Relaxed structures from a DFT study of O3 adsorbed on Rh(111) precovered with 3.0 PF3 per nm²

They can include metastable forms and reference structures, such as a clean host or a free molecule. Learned potentials proposed many of the starting structures, and made any amorphous part.

A slab (F9O3P3Rh64), relaxed in rev-vdW-DF2 with the first 32 atoms held:
79
Lattice="10.7803 0 0 -5.3901 9.336 0 0 0 22.5" pbc="T T F"
Rh 0 1.556 6
Rh 2.695 1.556 6
Rh 5.39 1.556 6
Rh 8.085 1.556 6
Rh -1.347 3.89 6
Rh 1.347 3.89 6
Rh 4.043 3.89 6
Rh 6.738 3.89 6
Rh -2.695 6.224 6
Rh 0 6.224 6
Rh 2.695 6.224 6
Rh 5.39 6.224 6
Rh -4.043 8.558 6
Rh -1.348 8.558 6
Rh 1.348 8.558 6
Rh 4.043 8.558 6
Rh 1.347 0.778 8.2
Rh 4.043 0.778 8.2
Rh 6.738 0.778 8.2
Rh 9.433 0.778 8.2
Rh 0 3.112 8.2
Rh 2.695 3.112 8.2
Rh 5.39 3.112 8.2
Rh 8.085 3.112 8.2
Rh -1.347 5.446 8.2
Rh 1.347 5.446 8.2
Rh 4.043 5.446 8.2
Rh 6.738 5.446 8.2
Rh -2.695 7.78 8.2
Rh 0 7.78 8.2
Rh 2.695 7.78 8.2
Rh 5.39 7.78 8.2
Rh 1.345 7 10.32
Rh 10.775 0.003 10.363
Rh 1.347 2.335 10.353
Rh 4.064 2.331 10.383
Rh 6.724 2.326 10.409
Rh 9.413 2.343 10.352
Rh 0 4.675 10.392
Rh 2.689 4.666 10.382
Rh 5.383 4.667 10.376
Rh 8.079 4.666 10.37
Rh -1.341 7.018 10.403
Rh 4.034 7.002 10.381
Rh 6.73 6.997 10.363
Rh -2.682 9.328 10.376
Rh 0.015 9.331 10.362
Rh 2.697 9.332 10.386
Rh -0.024 1.572 12.504
Rh 2.636 1.571 12.494
Rh 8.078 1.557 12.529
Rh -1.369 3.903 12.527
Rh 4.023 3.91 12.535
Rh -2.704 6.233 12.525
Rh 5.382 6.223 12.531
Rh -4.055 8.553 12.524
Rh 1.37 8.563 12.549
Rh 5.35 1.532 12.637
Rh -0.046 6.215 12.601
Rh 2.708 6.214 12.581
Rh -1.4 8.602 12.629
Rh 1.332 3.859 12.708
Rh 6.727 3.898 12.699
Rh 4.078 8.579 12.707
O 1.323 7.008 13.786
O 4.995 0.989 14.491
O -1.131 9.164 14.48
P 1.35 3.689 14.846
P 6.74 3.957 14.842
P 4.169 8.614 14.849
F 1.988 2.416 15.52
F 10.578 0.24 15.572
F 7.441 2.79 15.632
F -0.018 3.692 15.629
F 5.371 3.965 15.62
F 7.423 5.166 15.587
F 4.534 7.29 15.622
F 2.095 4.781 15.694
F 2.884 9.003 15.664

A slab (F9O3P3Rh64), relaxed in rev-vdW-DF2 with the first 32 atoms held:
79
Lattice="10.7803 0 0 -5.3901 9.336 0 0 0 22.5" pbc="T T F"
Rh 0 1.556 6
Rh 2.695 1.556 6
Rh 5.39 1.556 6
Rh 8.085 1.556 6
Rh -1.347 3.89 6
Rh 1.347 3.89 6
Rh 4.043 3.89 6
Rh 6.738 3.89 6
Rh -2.695 6.224 6
Rh 0 6.224 6
Rh 2.695 6.224 6
Rh 5.39 6.224 6
Rh -4.043 8.558 6
Rh -1.348 8.558 6
Rh 1.348 8.558 6
Rh 4.043 8.558 6
Rh 1.347 0.778 8.2
Rh 4.043 0.778 8.2
Rh 6.738 0.778 8.2
Rh 9.433 0.778 8.2
Rh 0 3.112 8.2
Rh 2.695 3.112 8.2
Rh 5.39 3.112 8.2
Rh 8.085 3.112 8.2
Rh -1.347 5.446 8.2
Rh 1.347 5.446 8.2
Rh 4.043 5.446 8.2
Rh 6.738 5.446 8.2
Rh -2.695 7.78 8.2
Rh 0 7.78 8.2
Rh 2.695 7.78 8.2
Rh 5.39 7.78 8.2
Rh 4.039 2.34 10.319
Rh 8.081 4.667 10.345
Rh 2.713 0 10.406
Rh 5.388 0.017 10.359
Rh 10.776 0.004 10.361
Rh 1.348 2.338 10.387
Rh 6.732 2.332 10.38
Rh 9.424 2.321 10.371
Rh -0.001 4.666 10.354
Rh 2.689 4.661 10.38
Rh 5.381 4.669 10.397
Rh -1.351 7.023 10.374
Rh 1.357 7.026 10.384
Rh 4.039 6.999 10.38
Rh 6.723 7.005 10.37
Rh 2.676 9.332 10.409
Rh -0.002 1.536 12.527
Rh 5.377 1.585 12.549
Rh -1.369 3.894 12.513
Rh 6.773 3.909 12.515
Rh -2.697 6.214 12.511
Rh -0.015 6.18 12.491
Rh 2.693 6.217 12.527
Rh -4.054 8.572 12.526
Rh 4.044 8.557 12.531
Rh 2.656 1.536 12.602
Rh 4.025 3.903 12.583
Rh -1.333 8.503 12.637
Rh 1.321 8.535 12.628
Rh 8.078 1.559 12.699
Rh 1.301 3.902 12.709
Rh 5.39 6.228 12.704
O 4.025 2.318 13.802
O 0.673 8.401 14.484
O -0.702 8.47 14.484
P 8.059 1.669 14.848
P 5.472 6.288 14.845
P 1.221 3.983 14.85
F 6.691 1.768 15.611
F 8.783 2.873 15.568
F 2.502 4.432 15.644
F 0.182 4.925 15.566
F 5.684 4.943 15.636
F 6.591 7.138 15.56
F 8.706 0.498 15.674
F 0.924 2.661 15.651
F 4.237 6.835 15.652

A slab (F9O3P3Rh64), relaxed in rev-vdW-DF2 with the first 32 atoms held:
79
Lattice="10.7803 0 0 -5.3901 9.336 0 0 0 22.5" pbc="T T F"
Rh 0 1.556 6
Rh 2.695 1.556 6
Rh 5.39 1.556 6
Rh 8.085 1.556 6
Rh -1.347 3.89 6
Rh 1.347 3.89 6
Rh 4.043 3.89 6
Rh 6.738 3.89 6
Rh -2.695 6.224 6
Rh 0 6.224 6
Rh 2.695 6.224 6
Rh 5.39 6.224 6
Rh -4.043 8.558 6
Rh -1.348 8.558 6
Rh 1.348 8.558 6
Rh 4.043 8.558 6
Rh 1.347 0.778 8.2
Rh 4.043 0.778 8.2
Rh 6.738 0.778 8.2
Rh 9.433 0.778 8.2
Rh 0 3.112 8.2
Rh 2.695 3.112 8.2
Rh 5.39 3.112 8.2
Rh 8.085 3.112 8.2
Rh -1.347 5.446 8.2
Rh 1.347 5.446 8.2
Rh 4.043 5.446 8.2
Rh 6.738 5.446 8.2
Rh -2.695 7.78 8.2
Rh 0 7.78 8.2
Rh 2.695 7.78 8.2
Rh 5.39 7.78 8.2
Rh 8.078 4.671 10.318
Rh 0.006 0.011 10.356
Rh 2.689 0.006 10.376
Rh 5.379 0.01 10.358
Rh 8.083 0.003 10.361
Rh 4.036 2.338 10.377
Rh 6.737 2.344 10.392
Rh 9.425 2.333 10.376
Rh 1.337 2.352 10.406
Rh 2.675 4.65 10.384
Rh -0.015 4.659 10.36
Rh 5.389 4.675 10.386
Rh -1.343 6.985 10.408
Rh 1.329 6.995 10.376
Rh 4.037 7.003 10.355
Rh 6.737 6.998 10.386
Rh -0.009 1.562 12.526
Rh 5.382 1.567 12.53
Rh -1.37 3.871 12.544
Rh 4.055 3.894 12.528
Rh 2.717 6.261 12.492
Rh -4.044 8.571 12.524
Rh -1.354 8.558 12.527
Rh 1.331 8.574 12.514
Rh 4.046 8.571 12.514
Rh 1.333 3.934 12.647
Rh 6.706 3.887 12.589
Rh 0.051 6.245 12.634
Rh -2.702 6.268 12.599
Rh 8.085 1.516 12.706
Rh 2.697 1.556 12.702
Rh 5.353 6.257 12.707
O -2.686 4.691 13.786
O 1.026 4.511 14.499
O 0.362 5.714 14.488
P 8.053 1.425 14.85
P 2.724 1.52 14.846
P 5.185 6.329 14.844
F 3.762 6.404 15.516
F 8.361 0.062 15.579
F 3.429 0.325 15.593
F 1.36 1.494 15.63
F 6.724 1.785 15.616
F 3.411 2.702 15.626
F 5.863 7.516 15.628
F 9.037 2.338 15.665
F 5.764 5.141 15.693

A slab (F9O3P3Rh64), relaxed in rev-vdW-DF2 with the first 32 atoms held:
79
Lattice="10.7803 0 0 -5.3901 9.336 0 0 0 22.5" pbc="T T F"
Rh 0 1.556 6
Rh 2.695 1.556 6
Rh 5.39 1.556 6
Rh 8.085 1.556 6
Rh -1.347 3.89 6
Rh 1.347 3.89 6
Rh 4.043 3.89 6
Rh 6.738 3.89 6
Rh -2.695 6.224 6
Rh 0 6.224 6
Rh 2.695 6.224 6
Rh 5.39 6.224 6
Rh -4.043 8.558 6
Rh -1.348 8.558 6
Rh 1.348 8.558 6
Rh 4.043 8.558 6
Rh 1.347 0.778 8.2
Rh 4.043 0.778 8.2
Rh 6.738 0.778 8.2
Rh 9.433 0.778 8.2
Rh 0 3.112 8.2
Rh 2.695 3.112 8.2
Rh 5.39 3.112 8.2
Rh 8.085 3.112 8.2
Rh -1.347 5.446 8.2
Rh 1.347 5.446 8.2
Rh 4.043 5.446 8.2
Rh 6.738 5.446 8.2
Rh -2.695 7.78 8.2
Rh 0 7.78 8.2
Rh 2.695 7.78 8.2
Rh 5.39 7.78 8.2
Rh 1.353 2.336 10.337
Rh 1.34 6.995 10.322
Rh 0.002 0.003 10.359
Rh 8.088 0 10.364
Rh 4.052 2.332 10.407
Rh 6.712 2.326 10.39
Rh 9.42 2.347 10.367
Rh -0.009 4.675 10.392
Rh 2.689 4.667 10.385
Rh 5.388 4.667 10.373
Rh 8.08 4.673 10.381
Rh -4.043 7.005 10.386
Rh -1.344 7.026 10.402
Rh 4.036 6.993 10.361
Rh -2.685 9.325 10.397
Rh 0.003 9.332 10.364
Rh 8.067 1.544 12.521
Rh -0.021 1.566 12.51
Rh 2.626 1.586 12.503
Rh 1.332 3.856 12.515
Rh 6.729 3.894 12.529
Rh -2.706 6.222 12.532
Rh 5.377 6.222 12.525
Rh 4.051 8.581 12.503
Rh 5.374 1.533 12.636
Rh -0.03 6.227 12.598
Rh 2.704 6.23 12.588
Rh -1.385 8.601 12.632
Rh 1.392 8.556 12.559
Rh -1.365 3.893 12.7
Rh 4.029 3.908 12.712
Rh -4.081 8.56 12.712
O 1.335 7.003 13.804
O 5.09 0.95 14.491
O -1.053 9.132 14.483
P -1.344 3.814 14.841
P 4.062 3.994 14.862
P -4.254 8.572 14.851
F 5.133 8.259 15.521
F 1.463 0.556 15.642
F 9.084 2.464 15.577
F 5.41 3.706 15.621
F -0.002 4.131 15.603
F 3.691 5.338 15.592
F 3.121 3.036 15.675
F -2.295 4.763 15.66
F -3.381 7.573 15.692

A slab (F9O3P3Rh64), relaxed in rev-vdW-DF2 with the first 32 atoms held:
79
Lattice="10.7803 0 0 -5.3901 9.336 0 0 0 22.5" pbc="T T F"
Rh 0 1.556 6
Rh 2.695 1.556 6
Rh 5.39 1.556 6
Rh 8.085 1.556 6
Rh -1.347 3.89 6
Rh 1.347 3.89 6
Rh 4.043 3.89 6
Rh 6.738 3.89 6
Rh -2.695 6.224 6
Rh 0 6.224 6
Rh 2.695 6.224 6
Rh 5.39 6.224 6
Rh -4.043 8.558 6
Rh -1.348 8.558 6
Rh 1.348 8.558 6
Rh 4.043 8.558 6
Rh 1.347 0.778 8.2
Rh 4.043 0.778 8.2
Rh 6.738 0.778 8.2
Rh 9.433 0.778 8.2
Rh 0 3.112 8.2
Rh 2.695 3.112 8.2
Rh 5.39 3.112 8.2
Rh 8.085 3.112 8.2
Rh -1.347 5.446 8.2
Rh 1.347 5.446 8.2
Rh 4.043 5.446 8.2
Rh 6.738 5.446 8.2
Rh -2.695 7.78 8.2
Rh 0 7.78 8.2
Rh 2.695 7.78 8.2
Rh 5.39 7.78 8.2
Rh 4.034 2.337 10.349
Rh 9.425 2.335 10.349
Rh 2.695 0.007 10.35
Rh 5.386 0.018 10.387
Rh 1.349 2.326 10.379
Rh 6.722 2.338 10.391
Rh -0.002 4.678 10.364
Rh 2.698 4.671 10.365
Rh 5.375 4.666 10.395
Rh 8.072 4.671 10.354
Rh -4.04 7.008 10.367
Rh -1.344 7.002 10.384
Rh 1.337 7.006 10.369
Rh 4.038 7.009 10.378
Rh 2.688 9.334 10.38
Rh 5.389 9.331 10.384
Rh -0.049 1.599 12.517
Rh 8.094 1.565 12.523
Rh -1.348 3.887 12.51
Rh 1.318 3.896 12.507
Rh -2.701 6.2 12.505
Rh 2.698 6.221 12.52
Rh 5.372 6.231 12.521
Rh 1.33 8.552 12.528
Rh 5.444 1.556 12.593
Rh 4.014 3.875 12.584
Rh -4.066 8.54 12.583
Rh -1.332 8.539 12.582
Rh 2.655 1.596 12.696
Rh 6.749 3.913 12.698
Rh 0.003 6.221 12.712
Rh 4.036 8.564 12.701
O -2.708 9.23 13.808
O 3.652 2.666 14.234
O 4.83 1.902 14.443
P 6.824 4.135 14.841
P 0.144 6.092 14.848
P 4.046 8.673 14.843
F 7.687 5.309 15.459
F 1.545 6.289 15.548
F 10.371 0.387 15.553
F -0.263 4.757 15.581
F 2.716 9.014 15.615
F 7.413 2.959 15.703
F 5.518 4.409 15.666
F -0.682 7.097 15.729
F 4.471 7.405 15.673

A slab (F9O3P3Rh64), relaxed in rev-vdW-DF2 with the first 32 atoms held:
79
Lattice="10.7803 0 0 -5.3901 9.336 0 0 0 25" pbc="T T F"
Rh 0 1.556 6
Rh 2.695 1.556 6
Rh 5.39 1.556 6
Rh 8.085 1.556 6
Rh -1.347 3.89 6
Rh 1.347 3.89 6
Rh 4.043 3.89 6
Rh 6.738 3.89 6
Rh -2.695 6.224 6
Rh 0 6.224 6
Rh 2.695 6.224 6
Rh 5.39 6.224 6
Rh -4.043 8.558 6
Rh -1.348 8.558 6
Rh 1.348 8.558 6
Rh 4.043 8.558 6
Rh 1.347 0.778 8.2
Rh 4.043 0.778 8.2
Rh 6.738 0.778 8.2
Rh 9.433 0.778 8.2
Rh 0 3.112 8.2
Rh 2.695 3.112 8.2
Rh 5.39 3.112 8.2
Rh 8.085 3.112 8.2
Rh -1.347 5.446 8.2
Rh 1.347 5.446 8.2
Rh 4.043 5.446 8.2
Rh 6.738 5.446 8.2
Rh -2.695 7.78 8.2
Rh 0 7.78 8.2
Rh 2.695 7.78 8.2
Rh 5.39 7.78 8.2
Rh 2.679 0.009 10.365
Rh 5.394 0.007 10.362
Rh 8.085 0.006 10.378
Rh 10.767 0.003 10.382
Rh 1.338 2.344 10.381
Rh 4.037 2.342 10.361
Rh 6.739 2.342 10.377
Rh 9.429 2.337 10.36
Rh -0.003 4.664 10.38
Rh 2.692 4.67 10.38
Rh 5.386 4.671 10.384
Rh 8.078 4.663 10.38
Rh -1.352 6.994 10.363
Rh 1.348 7.001 10.361
Rh 4.039 7.006 10.382
Rh 6.729 7.003 10.362
Rh 2.697 1.544 12.528
Rh 5.369 1.547 12.524
Rh -0.01 1.562 12.526
Rh 8.078 1.562 12.528
Rh -1.355 3.894 12.527
Rh 4.036 3.889 12.529
Rh -2.7 6.244 12.528
Rh -0.02 6.248 12.528
Rh 2.679 6.235 12.524
Rh 5.386 6.232 12.529
Rh -4.033 8.562 12.533
Rh -1.357 8.562 12.525
Rh 1.315 8.564 12.525
Rh 1.344 3.896 12.704
Rh 6.73 3.892 12.704
Rh 4.032 8.563 12.705
P 6.749 3.84 14.847
P 1.379 3.937 14.846
P 3.939 8.572 14.846
F 10.103 0.348 15.646
F 6.568 2.457 15.581
F 1.313 2.583 15.642
F 8.032 4.33 15.615
F 2.619 4.569 15.584
F 0.248 4.71 15.622
F 4.444 7.317 15.644
F 2.538 8.731 15.553
F 5.676 4.659 15.65
O -3.489 7.505 16.815
O -2.285 9.314 17.17
O -2.897 8.29 17.648

A slab (F9O3P3Rh64), relaxed in rev-vdW-DF2 with the first 32 atoms held:
79
Lattice="10.7803 0 0 -5.3901 9.336 0 0 0 25" pbc="T T F"
Rh 0 1.556 6
Rh 2.695 1.556 6
Rh 5.39 1.556 6
Rh 8.085 1.556 6
Rh -1.347 3.89 6
Rh 1.347 3.89 6
Rh 4.043 3.89 6
Rh 6.738 3.89 6
Rh -2.695 6.224 6
Rh 0 6.224 6
Rh 2.695 6.224 6
Rh 5.39 6.224 6
Rh -4.043 8.558 6
Rh -1.348 8.558 6
Rh 1.348 8.558 6
Rh 4.043 8.558 6
Rh 1.347 0.778 8.2
Rh 4.043 0.778 8.2
Rh 6.738 0.778 8.2
Rh 9.433 0.778 8.2
Rh 0 3.112 8.2
Rh 2.695 3.112 8.2
Rh 5.39 3.112 8.2
Rh 8.085 3.112 8.2
Rh -1.347 5.446 8.2
Rh 1.347 5.446 8.2
Rh 4.043 5.446 8.2
Rh 6.738 5.446 8.2
Rh -2.695 7.78 8.2
Rh 0 7.78 8.2
Rh 2.695 7.78 8.2
Rh 5.39 7.78 8.2
Rh 0.003 0.008 10.363
Rh 2.693 0.006 10.382
Rh 5.377 0.005 10.383
Rh 8.069 0.01 10.365
Rh -1.354 2.343 10.361
Rh 1.347 2.342 10.379
Rh 4.037 2.338 10.36
Rh 6.727 2.343 10.383
Rh -0.008 4.673 10.386
Rh 2.686 4.664 10.382
Rh 5.382 4.667 10.381
Rh 8.078 4.67 10.384
Rh -4.043 7.003 10.363
Rh -1.352 7.006 10.383
Rh 1.337 7.004 10.362
Rh 4.037 6.996 10.362
Rh 8.084 1.547 12.531
Rh -0.023 1.55 12.526
Rh 2.685 1.564 12.53
Rh 5.376 1.564 12.526
Rh -1.361 3.89 12.531
Rh 4.028 3.894 12.53
Rh -2.715 6.236 12.526
Rh -0.005 6.235 12.531
Rh 2.688 6.243 12.53
Rh 5.367 6.249 12.53
Rh -4.073 8.566 12.532
Rh 1.359 8.564 12.53
Rh 4.034 8.563 12.522
Rh 1.336 3.894 12.704
Rh 6.726 3.897 12.707
Rh -1.354 8.563 12.708
P 1.313 3.852 14.847
P 6.67 3.942 14.847
P -1.343 8.581 14.851
F 2.921 0.036 15.617
F 1.184 2.465 15.583
F 6.522 2.59 15.639
F 2.556 4.403 15.637
F 7.899 4.527 15.634
F 0.181 4.616 15.62
F 5.534 4.749 15.583
F -1.459 7.224 15.633
F -0.103 9.181 15.607
O 2.219 7.189 16.862
O 2.241 6.786 18.084
O 1.237 6.113 18.507

A slab (F9O3P3Rh64), relaxed in rev-vdW-DF2 with the first 32 atoms held:
79
Lattice="10.7803 0 0 -5.3901 9.336 0 0 0 25" pbc="T T F"
Rh 0 1.556 6
Rh 2.695 1.556 6
Rh 5.39 1.556 6
Rh 8.085 1.556 6
Rh -1.347 3.89 6
Rh 1.347 3.89 6
Rh 4.043 3.89 6
Rh 6.738 3.89 6
Rh -2.695 6.224 6
Rh 0 6.224 6
Rh 2.695 6.224 6
Rh 5.39 6.224 6
Rh -4.043 8.558 6
Rh -1.348 8.558 6
Rh 1.348 8.558 6
Rh 4.043 8.558 6
Rh 1.347 0.778 8.2
Rh 4.043 0.778 8.2
Rh 6.738 0.778 8.2
Rh 9.433 0.778 8.2
Rh 0 3.112 8.2
Rh 2.695 3.112 8.2
Rh 5.39 3.112 8.2
Rh 8.085 3.112 8.2
Rh -1.347 5.446 8.2
Rh 1.347 5.446 8.2
Rh 4.043 5.446 8.2
Rh 6.738 5.446 8.2
Rh -2.695 7.78 8.2
Rh 0 7.78 8.2
Rh 2.695 7.78 8.2
Rh 5.39 7.78 8.2
Rh 1.345 7 10.32
Rh 10.775 0.003 10.363
Rh 1.347 2.335 10.353
Rh 4.064 2.331 10.383
Rh 6.725 2.326 10.409
Rh 9.413 2.343 10.352
Rh 0 4.676 10.392
Rh 2.689 4.666 10.382
Rh 5.383 4.667 10.375
Rh 8.079 4.666 10.37
Rh -1.341 7.018 10.403
Rh 4.034 7.002 10.381
Rh 6.73 6.997 10.363
Rh -2.682 9.328 10.376
Rh 0.015 9.331 10.363
Rh 2.697 9.332 10.386
Rh -0.025 1.572 12.504
Rh 2.636 1.571 12.493
Rh 8.078 1.557 12.529
Rh -1.369 3.903 12.527
Rh 4.023 3.91 12.535
Rh -2.703 6.233 12.525
Rh 5.382 6.223 12.531
Rh -4.055 8.553 12.524
Rh 1.371 8.563 12.549
Rh 5.35 1.532 12.637
Rh -0.046 6.215 12.601
Rh 2.708 6.214 12.581
Rh -1.4 8.602 12.629
Rh 1.332 3.859 12.708
Rh 6.727 3.898 12.699
Rh 4.078 8.579 12.706
O 1.323 7.008 13.787
O 4.995 0.989 14.491
O -1.131 9.164 14.48
P 1.346 3.686 14.846
P 6.734 3.963 14.842
P 4.168 8.614 14.849
F 1.987 2.415 15.52
F 10.608 0.205 15.572
F 7.436 2.8 15.636
F -0.024 3.683 15.626
F 5.364 3.97 15.616
F 7.412 5.176 15.585
F 4.486 7.279 15.624
F 2.084 4.781 15.696
F 2.895 9.047 15.661

A slab (F9O3P3Rh64), relaxed in rev-vdW-DF2 with the first 32 atoms held:
79
Lattice="10.7803 0 0 -5.3901 9.336 0 0 0 25" pbc="T T F"
Rh 0 1.556 6
Rh 2.695 1.556 6
Rh 5.39 1.556 6
Rh 8.085 1.556 6
Rh -1.347 3.89 6
Rh 1.347 3.89 6
Rh 4.043 3.89 6
Rh 6.738 3.89 6
Rh -2.695 6.224 6
Rh 0 6.224 6
Rh 2.695 6.224 6
Rh 5.39 6.224 6
Rh -4.043 8.558 6
Rh -1.348 8.558 6
Rh 1.348 8.558 6
Rh 4.043 8.558 6
Rh 1.347 0.778 8.2
Rh 4.043 0.778 8.2
Rh 6.738 0.778 8.2
Rh 9.433 0.778 8.2
Rh 0 3.112 8.2
Rh 2.695 3.112 8.2
Rh 5.39 3.112 8.2
Rh 8.085 3.112 8.2
Rh -1.347 5.446 8.2
Rh 1.347 5.446 8.2
Rh 4.043 5.446 8.2
Rh 6.738 5.446 8.2
Rh -2.695 7.78 8.2
Rh 0 7.78 8.2
Rh 2.695 7.78 8.2
Rh 5.39 7.78 8.2
Rh 4.039 2.34 10.319
Rh 8.081 4.667 10.345
Rh 2.714 0 10.408
Rh 5.39 0.017 10.358
Rh 10.776 0.004 10.361
Rh 1.349 2.338 10.387
Rh 6.732 2.332 10.38
Rh 9.425 2.321 10.371
Rh -0.001 4.666 10.353
Rh 2.689 4.661 10.38
Rh 5.381 4.669 10.397
Rh -1.351 7.024 10.374
Rh 1.357 7.026 10.384
Rh 4.039 6.999 10.38
Rh 6.723 7.005 10.37
Rh 2.677 9.333 10.409
Rh -0.003 1.536 12.528
Rh 5.376 1.585 12.548
Rh -1.369 3.894 12.512
Rh 6.773 3.91 12.514
Rh -2.698 6.214 12.511
Rh -0.015 6.18 12.49
Rh 2.693 6.218 12.527
Rh -4.055 8.572 12.526
Rh 4.042 8.557 12.531
Rh 2.655 1.537 12.603
Rh 4.025 3.904 12.583
Rh -1.336 8.502 12.637
Rh 1.319 8.536 12.63
Rh 8.077 1.559 12.699
Rh 1.301 3.902 12.709
Rh 5.389 6.228 12.704
O 4.027 2.32 13.802
O 0.671 8.41 14.485
O -0.705 8.456 14.484
P 8.051 1.681 14.848
P 5.475 6.286 14.846
P 1.215 3.992 14.85
F 6.681 1.783 15.605
F 8.771 2.89 15.563
F 2.497 4.435 15.647
F 0.18 4.942 15.559
F 5.677 4.939 15.635
F 6.601 7.126 15.559
F 8.697 0.515 15.682
F 0.908 2.675 15.656
F 4.245 6.842 15.654

A slab (F9O3P3Rh64), relaxed in rev-vdW-DF2 with the first 32 atoms held:
79
Lattice="10.7803 0 0 -5.3901 9.336 0 0 0 25" pbc="T T F"
Rh 0 1.556 6
Rh 2.695 1.556 6
Rh 5.39 1.556 6
Rh 8.085 1.556 6
Rh -1.347 3.89 6
Rh 1.347 3.89 6
Rh 4.043 3.89 6
Rh 6.738 3.89 6
Rh -2.695 6.224 6
Rh 0 6.224 6
Rh 2.695 6.224 6
Rh 5.39 6.224 6
Rh -4.043 8.558 6
Rh -1.348 8.558 6
Rh 1.348 8.558 6
Rh 4.043 8.558 6
Rh 1.347 0.778 8.2
Rh 4.043 0.778 8.2
Rh 6.738 0.778 8.2
Rh 9.433 0.778 8.2
Rh 0 3.112 8.2
Rh 2.695 3.112 8.2
Rh 5.39 3.112 8.2
Rh 8.085 3.112 8.2
Rh -1.347 5.446 8.2
Rh 1.347 5.446 8.2
Rh 4.043 5.446 8.2
Rh 6.738 5.446 8.2
Rh -2.695 7.78 8.2
Rh 0 7.78 8.2
Rh 2.695 7.78 8.2
Rh 5.39 7.78 8.2
Rh -0.005 4.652 10.344
Rh -0.002 0.007 10.351
Rh 2.689 0.003 10.375
Rh 5.38 0.007 10.356
Rh 8.081 0.003 10.361
Rh 1.341 2.33 10.377
Rh 4.042 2.334 10.371
Rh 6.742 2.342 10.389
Rh 9.427 2.337 10.394
Rh -2.688 4.662 10.351
Rh 2.683 4.654 10.379
Rh 5.392 4.674 10.388
Rh -1.346 6.985 10.399
Rh 1.333 6.994 10.373
Rh 4.036 7.002 10.358
Rh 6.737 6.993 10.38
Rh -0.004 1.527 12.518
Rh 5.382 1.57 12.529
Rh 4.037 3.891 12.522
Rh 2.687 6.236 12.509
Rh -4.054 8.568 12.522
Rh -1.365 8.561 12.525
Rh 1.329 8.569 12.512
Rh 4.037 8.568 12.517
Rh 1.335 3.913 12.582
Rh 6.709 3.883 12.576
Rh -2.725 6.282 12.598
Rh 0.032 6.284 12.588
Rh 8.077 1.517 12.707
Rh 2.698 1.554 12.704
Rh -1.312 3.881 12.682
Rh 5.335 6.253 12.705
O 8.013 4.722 13.798
O 0.165 4.215 14.249
O 0.128 5.615 14.44
P 7.982 1.371 14.846
P 2.759 1.57 14.845
P 5.181 6.346 14.843
F 3.781 6.587 15.525
F 2.331 9.313 15.535
F 3.658 0.52 15.603
F 1.426 1.339 15.649
F 6.896 2.202 15.625
F 3.252 2.862 15.599
F 5.996 7.448 15.622
F 9.239 1.8 15.688
F 5.625 5.1 15.689

A slab (F9O3P3Rh64), relaxed in rev-vdW-DF2 with the first 32 atoms held:
79
Lattice="10.7803 0 0 -5.3901 9.336 0 0 0 25" pbc="T T F"
Rh 0 1.556 6
Rh 2.695 1.556 6
Rh 5.39 1.556 6
Rh 8.085 1.556 6
Rh -1.347 3.89 6
Rh 1.347 3.89 6
Rh 4.043 3.89 6
Rh 6.738 3.89 6
Rh -2.695 6.224 6
Rh 0 6.224 6
Rh 2.695 6.224 6
Rh 5.39 6.224 6
Rh -4.043 8.558 6
Rh -1.348 8.558 6
Rh 1.348 8.558 6
Rh 4.043 8.558 6
Rh 1.347 0.778 8.2
Rh 4.043 0.778 8.2
Rh 6.738 0.778 8.2
Rh 9.433 0.778 8.2
Rh 0 3.112 8.2
Rh 2.695 3.112 8.2
Rh 5.39 3.112 8.2
Rh 8.085 3.112 8.2
Rh -1.347 5.446 8.2
Rh 1.347 5.446 8.2
Rh 4.043 5.446 8.2
Rh 6.738 5.446 8.2
Rh -2.695 7.78 8.2
Rh 0 7.78 8.2
Rh 2.695 7.78 8.2
Rh 5.39 7.78 8.2
Rh 1.353 2.336 10.337
Rh 1.341 6.995 10.322
Rh 0.002 0.003 10.359
Rh 8.088 0 10.364
Rh 4.052 2.332 10.407
Rh 6.711 2.326 10.39
Rh 9.42 2.347 10.367
Rh -0.009 4.675 10.392
Rh 2.689 4.667 10.386
Rh 5.388 4.667 10.373
Rh 8.08 4.673 10.381
Rh -4.043 7.005 10.386
Rh -1.344 7.026 10.402
Rh 4.036 6.993 10.361
Rh -2.685 9.325 10.397
Rh 0.003 9.332 10.364
Rh 8.067 1.544 12.521
Rh -0.021 1.566 12.51
Rh 2.627 1.586 12.502
Rh 1.332 3.856 12.515
Rh 6.729 3.894 12.529
Rh -2.706 6.222 12.532
Rh 5.377 6.222 12.525
Rh 4.05 8.581 12.503
Rh 5.374 1.533 12.636
Rh -0.03 6.227 12.598
Rh 2.704 6.23 12.588
Rh -1.385 8.601 12.632
Rh 1.392 8.556 12.559
Rh -1.365 3.893 12.7
Rh 4.03 3.908 12.712
Rh -4.081 8.56 12.712
O 1.335 7.003 13.805
O 5.09 0.95 14.491
O -1.052 9.131 14.483
P -1.348 3.813 14.841
P 4.073 3.998 14.861
P -4.257 8.583 14.851
F 5.128 8.28 15.52
F 1.465 0.569 15.636
F 9.012 2.484 15.577
F 5.425 3.71 15.615
F 0.009 4.061 15.602
F 3.707 5.344 15.591
F 3.136 3.042 15.682
F -2.248 4.811 15.659
F -3.39 7.583 15.698
